First-principles data

Task: estimate the CCSD(T)//ωB97X-D3(BJ) result for the gas-phase ion-pair formation e⁻ + WHF → WH⁺ + F⁻ + e⁻ (remark: not checked against measurements).
Answer: reaction threshold energy from thermochemistry at 0 K 10.23 eV